Simulation summary

According to r2SCAN on r2SCAN+rVV10 geometries, a free-standing (101) film of 6 cation layers cut from tetragonal (P42/nmc) ZrO2 (indexed on a 3.6 × 3.6 × 5.2 Å cell, with 2 H2O taken up on each face, doped with 1 Al for Zr and 1 interstitial H per 45 Å² cell, dopants in the outermost cation layer) (remark: not checked against measurements) has a solution energy (corundum and H₂O consumed, monoclinic ZrO₂ formed) of -0.303 eV per Al.